Computed values

When MgCu2TiSe4 in I-4 (on the lattice of MgCu2TiS4) is calculated with GGA-PBEsol, the calculated band gap is 0.9 eV. We ran HSE06 hybrid DFT on Zn2Cd2SeTe3 in Amm2 and found that its calculated band gap is 1.4 eV.